crystal, space group, system, theory, remark, result
"Sb-doped Zn2SnO4 (P4122), 12.5% Sb_Sn, 1.5×10²¹ cm⁻³", -, "neutral dopants in a periodic supercell, undoped r2SCAN lattice parameters, without SOC", TASK on r²SCAN geometries, not checked against measurements, "EF − EC (rigid-band approximation, undoped host at the same electron concentration) 1.286 eV; rigid-band density of states at the Fermi level of the undoped host at the same electron concentration 2.3e+21 per eV per cm³"
alpha-quartz SiO2, -, "Al_{Si}–F_{i} complex, total magnetic moment 1 μB for q = -1 and 0 μB for q = -2", DFT-HSE06, it has rearranged away from the named sites; the pair isn't bound at some charges; such energies were too low in their lab check, "vertical luminescence energy for conduction-band electron capture, initial defect charge -1 2.18 eV; E_abs for electron photoemission to the conduction band from q = -2 (vertical) 5.84 eV; vertical emission energy for radiative capture of a hole by the defect in charge state -2 1.98 eV; vertical photoionisation energy for hole release from charge state -1 5.64 eV"
reaction Ni(Me-amd)* → Ni* + Me-amd* on Al-terminated NiAl(100), -, "Me-amd: N,N'-dimethylacetamidinate", r²SCAN+rVV10//rev-vdW-DF2, the same calculation in rev-vdW-DF2 missed its lab check; an earlier saddle may be higher, "intrinsic activation energy of the surface step, from the adsorbed reactant 0.59 eV"
polar Pca2₁ phase of Hf0.5Zr0.5O2 with 3.12 cat.% Ba and compensating vacancies on 1.56% of O sites, -, "(001) layer under equibiaxial strain of -3%, one Zr16Hf15BaO63 special quasi-random cell, domain-wall-free switching with interchange of spacer and polar sublayers", DFT (LDA), the same calculation in r2SCAN+rVV10 missed its lab check; real films switch at far lower fields, "theoretical intrinsic coercivity from the steepest slope of the polarization-reversal path, forward 13.2 MV/cm; intrinsic coercive field from the maximum slope of the switching path, backward 9.6 MV/cm"
bare W(110), -, "ordered monolayer of the thiol C11H25NS (R-SH → RS* + ½ H2, R = 11-aminoundecyl), 3.54 molecules per nm², 1 per cell", rev-vdW-DF2, this kind of calculation missed its lab check, "monolayer thickness d between the uppermost atoms of the uncoated substrate and of the molecules, neglecting H 11.7 Å"
rutile SnO2, P42/mnm, "Cr on Sn's site, charge +1, spin 1/2, about D2h symmetry", r²SCAN on HSE06 geometries, the ground state is unsure, combined contribution of all chromium atoms to the net spin magnetisation 1.27 electrons; combined contribution of all oxygen atoms to the net spin magnetisation -0.32 electrons; combined contribution of all tin atoms to the net spin magnetisation 0.04 electrons
amorphous indium gallium zinc oxide with an atomic ratio of In:Ga:Zn = 3:2:1, -, "In atom (bonded to 6 O at 2.04 to 2.54 Å), quenched structure 3, no defects", LAK on r²SCAN geometries, "such values missed their lab check, which had only other elements; a learned potential made the glass", C_Q(¹¹⁵In) -173 MHz
Ru(acac)3 on Ru(10-15) with 5.9 preadsorbed Al atoms per nm², -, "1.69 nm² cell, acac: acetylacetonate", rev-vdW-DF2, this method missed its lab check on clean surfaces; the clean surface was searched harder than the layer; it binds differently on the clean surface, "change in adsorbate binding energy from the clean surface (positive = weakened, negative = strengthened) 2.76 eV"
the first intermediate in the aqueous cleavage of the In-As bond of In(OH)2(H2O)-AsH2 (a cluster model of InAs) by HF, -, "no further explicit waters, etchant at 1 mol/L, a path on which the metal first binds the new group; at this point: with the bond whole and no new group other than water on the metal", B3LYP-D4/C-PCM, -, In–As_LG distance (LG: leaving group) 2.644 Å
galena (PbS), -, Rh_{Pb} defect, r²SCAN+rVV10, -, "nearest-neighbour Rh–S distance, charge state -3 2.38 Å; rhodium displacement from the lattice site in the -3 charge state 1.51 Å"
reaction Mo(PhMe)2(g) + 3 H2(g) → Mo(s) + PhMe(g) + 7/2 C2H4(g), -, -, ωB97M(2) with measured sublimation enthalpies, the same calculation in ωB97M-V missed its lab check, ΔH_298K for the reaction 0.30 eV
Ni interstitial in a-Nb2O5, -, "defect charge 0, energetically preferred site of each cell, arithmetic mean over cells", HSE06 on r²SCAN geometries, not checked against measurements; a learned potential made the glass; charge or spin leaves the guest in some cells; an electronic state is unsure, solution energy with a gas-phase Ni atom as reference -2.45 eV
vapor-phase conversion of ScCl3 and Ga(CH3)3 into Sc(CH3)Cl2 and Ga(CH3)2Cl by exchange of ligands, -, -, collision-limit rate theory on ωB97M-V//ωB97X-D3(BJ), "not checked against measurements; no saddle was found, and the real rate may be far lower", "log10 k∞ at 100 °C (upper limit, k∞ in cm³ molecule⁻¹ s⁻¹) -17.2; log10 k∞ at 200 °C (upper limit, k∞ in cm³ molecule⁻¹ s⁻¹) -15.3; log10 k∞ at 300 °C (upper limit, k∞ in cm³ molecule⁻¹ s⁻¹) -14.0; log10 k∞ at 400 °C (upper limit, k∞ in cm³ molecule⁻¹ s⁻¹) -13.1"
"Si0.5Ge0.5(100)-(2×1), with one H on each dimer atom", -, "etch step (*Ge)(*Si)Ge(OH)2 + H2O(g) → (*Ge)Ge(OH)3 + *SiH (H2O breaking the Ge-Si back bond; once the site has reacted with 1 H2O), at the Ge that starts bonded to O at 1.79, O at 1.80, Si at 2.40 and Ge at 2.44 Å, whose 2.40 Å bond breaks, 1.22 nm² cell", r²SCAN+rVV10, not checked against measurements; one random arrangement of the alloy, adsorption energy ΔE_ads of the unreacted species (more negative = more strongly bound) -0.52 eV; energy of reaction (infinitely separated reactants to product) -0.02 eV
θ-Al2O3, -, "N_{O}–V_{Al} complex, charge -2, spin 1, on the Al site with 4 O at a mean 1.77 Å and the O site with 3 Al at a mean 1.83 Å, about Cs symmetry, nucleus: Al with 5 O at 1.84 to 2.09 Å and 1 N at 1.93 Å, 1.93 Å from the atom with the most spin, mean of 2 alike", r²SCAN on HSE06 geometries, the isotropic part lacks core polarization, a_iso(²⁷Al) -13.4 MHz; ²⁷Al anisotropic hyperfine constant b (A∥ = a + 2b) 2.38 MHz
reaction Al(C2H5)(hfac)* → Al(C2H5)* + hfac* on Al/Cu-terminated η2-CuAl(001) (axes b < c < a), -, hfac: hexafluoroacetylacetonate, r²SCAN+rVV10//rev-vdW-DF2, this method puts whole depositions too far uphill, ΔEr (each adsorbed species calculated separately) 1.54 eV
cubic Al1 Ru1, No. 221, "I trapped at a vacancy of Al, 8 Ru and 6 Al around the I atom, energy to form the vacancy counted, I2 gas as the I source, removed Al placed in a pure Al reservoir", DFT-r2SCAN, not checked against measurements, solution energy E_sol excluding zero-point energy 3.46 eV; zero-point-corrected energy of solution ΔE_sol 3.49 eV
amorphous Ga-Zn oxide (Ga:Zn = 2:1), -, "O atom (bonded to 2 Ga and 1 Zn; 2.58 Å from the defect) at an O vacancy holding two H (charge 0; as two H on metals; the missing O was bonded to 2 Ga and 1 Zn; nearest metals Ga at 1.7 Å, Zn at 1.8 Å, Ga at 2.1 Å, Ga at 3.0 Å and Ga at 3.3 Å)", HSE06 on r²SCAN geometries, such values missed their lab check; a learned potential made the glass, C_Q(¹⁷O) 5.73 MHz
bilayer of GaSe-type Ga2SeTe (Se-Ga-Ga-Te from the bottom) in AbbA CbbC stacking, -, "bottom-up stacking notation, uppercase anions", HSE06-D3(BJ) on r²SCAN+rVV10 geometries, not checked against measurements, electrostatic potential step Δφ across the slab (vacuum above minus below) 652.6 mV
cubic Ir, No. 225, "cleavage through a sheet of interstitial H in the (111) plane, 1 H per 2 primitive in-plane unit cells (planar density 7.82 × 10¹⁴ cm⁻²), electrically neutral cell, fracture plane between layers initially 2.22 Å apart", RPBE on rescaled r²SCAN geometries, not checked against measurements, "rigid ΔW_sep per H atom (doped minus pure crystal) -1.23 eV; σ_max of the rigid traction–separation curve (estimated at the r²SCAN peak position) 26.9 GPa; relative change in peak traction compared with the pure crystal, estimated at the r2SCAN peak opening -27.9 %"
gaseous MoF3Cl3, -, name: trichlorotrifluoromolybdenum, binary-encounter-Bethe (BEB) theory on G0W0 levels//ωB97X-D3(BJ), not checked against measurements, electron-impact total ionization cross section (TICS) at 100 eV 17.1 Å²; electron-impact total ionization cross section (TICS) at 200 eV 14.3 Å²; electron-impact total ionization cross section (TICS) at 500 eV 8.77 Å²; electron-impact total ionization cross section (TICS) at 1000 eV 5.41 Å²
"Si(100)-(2×1), with one H on each dimer atom", -, "reaction Si-H* + Zr(NMe2)4 → Si-NMe2* + ZrH(NMe2)3 (ligand's swap with surface hydrogen), 1.18 nm² cell", transition-state theory on HSE06-D3(BJ)//r²SCAN+rVV10, not checked against measurements; the products lie above the transition state, common logarithm of the rate coefficient in s⁻¹ for reaction from the adsorbed state at T = 100 °C 3.0; common logarithm of the rate coefficient in s⁻¹ for reaction from the adsorbed state at T = 200 °C 5.0; common logarithm of the rate coefficient in s⁻¹ for reaction from the adsorbed state at T = 300 °C 6.3; common logarithm of the rate coefficient in s⁻¹ for reaction from the adsorbed state at T = 400 °C 7.2
amorphous gallium-zinc oxide (5:1 Ga:Zn), -, "Ga atom (bonded to 4 O at 1.82 to 1.94 Å), quenched structure 6, no defects", r²SCAN with semicore states, such values missed their lab check; a learned potential made the glass, ⁷¹Ga quadrupolar coupling constant C_Q -26.5 MHz
the gas-phase dissociative electron attachment e⁻ + AsMe2(OiPr) → AsMe(OiPr) + CH3⁻, -, -, CCSD(T)//ωB97X-D3(BJ), not checked against measurements, thermodynamic threshold (T = 0 K) 2.64 eV
amorphous In-Ga-Zn oxide (In:Ga:Zn = 5:1:6), -, "O atom (neighbours Ga at 1.85 Å (which has 4 O), Zn at 1.97 Å (4 O), Zn at 2.10 Å (4 O), In at 2.24 Å (6 O); 3.59 Å from the defect) at an O vacancy (charge 0; the missing O was bonded to 2 In and 2 Zn; nearest metals In at 1.8 Å, In at 1.9 Å, Zn at 2.0 Å, Zn at 2.6 Å and Ga at 3.7 Å), 1 eV broadening, energy scale calibrated to ZnO's measured peak", r²SCAN with a full core hole, not checked against measurements; a learned potential made the glass, "O K-edge σ_abs at peak 1 of 3 1.06 Mb; O K-edge XANES peak height (absolute cross section, 2nd of 3 peaks) 1.03 Mb; σ_abs at the 3rd of 3 O K-edge peaks 0.35 Mb"
cubic ordered Ga0.875Al0.125As, No. 216, "substitutional vanadium impurity at the Al site, atomically ordered alloy", DFT-HSE06, this method missed its lab check on levels, PL band width W(300 K) for hole capture by the -1 state 0.22 eV
reaction HfH(NH2)CpCl* → HfH(NH2)(Cp)* + Cl* on Hf/N-terminated HfN(100), -, -, optB88-vdW//rev-vdW-DF2, this method puts whole depositions too far uphill, ΔEr (each adsorbed species calculated separately) 0.27 eV
perovskite phase of KTaO3, -, "(110) film at +2% biaxial strain, space group Cmm2", HSE06 on r²SCAN+rVV10 geometries, not checked against measurements, calculated E_gap 3.54 eV
clean anatase TiO2(101), -, "surface Ti atom (bonded to 5 O and H, and to C of the adsorbate; 0.7 Å below the adsorbate-free surface's top heavy atom) beside intact adsorbed AlEt3, adsorbed at an areal density of 0.86/nm²", r²SCAN on r²SCAN+rVV10 geometries, "at best metastable, as a reacted form is lower; less sure, as electrons probably drifted into a level that the hole pulls down", "Ti Bader charge (core-hole state, incl. hole charge) 2.00 e"
amorphous indium-gallium oxide (2:1 In:Ga), -, "O atom (neighbours In at 2.03 Å (which has 6 O), In at 2.07 Å (5 O), In at 2.15 Å (6 O); 2.72 Å from the defect) at an O vacancy holding one H (charge +1; as H on metal; the missing O was bonded to 2 In and 2 Ga; nearest metals Ga at 1.8 Å, Ga at 2.6 Å, In at 2.7 Å, Ga at 3.5 Å and Ga at 3.5 Å)", DFT-r2SCAN, "not checked against measurements; a learned potential made the glass; includes a lasting rearrangement of the glass; without the cell's charged background, about 0.2 eV higher per unit of positive charge; with the core hole its sign may differ", "O 1s binding energy shift in the initial-state approximation, relative to the O mean in the pristine film -0.38 eV; initial-state contribution to the O 1s binding energy shift, referenced to the same atom with no defect present -0.72 eV"
a-InGaZnO4 at a low density of 5.53 g/cm³, -, "O atom (neighbours Ga at 1.82 Å (which has 4 O), Zn at 1.91 Å (3 O), Zn at 2.04 Å (5 O); 3.03 Å from the defect) at an O vacancy holding one H (charge -1; as H on metal; the missing O was bonded to 3 In and 1 Zn; nearest metals Zn at 2.1 Å, In at 2.3 Å, In at 2.5 Å, In at 2.5 Å and In at 2.8 Å)", HSE06 ΔSCF on r²SCAN geometries, "not checked against measurements; a learned potential made the glass; it may ionize in a larger cell; metals trap two of the electrons, and in HSE06 such forms are almost never as stable as charge +1; without the cell's charged background, about 0.2 eV higher per unit of positive charge", O 1s core-level binding energy shift relative to the O average in the defect-free film -0.71 eV
Si-Si bond cleavage in Si(SiH3)(OH)2-SiH3 (a cluster model of silicon) by HF2⁻ in aqueous solution, -, "associative pathway, 6 additional explicit waters, etchant concentration 1 mol/L", ωB97M-V/SMD//B3LYP-D4, this method missed its lab check, ΔG‡ at 25 °C (maximum rise in G from the reactants or any prior minimum) 57.1 kJ/mol; per-bond log10 TST rate (rate in s⁻¹) for 1 M etchant at T = 25 °C 2.8; log_10 of the per-bond second-order Eyring rate constant (M⁻¹ s⁻¹) at 25 °C in the dilute limit 2.8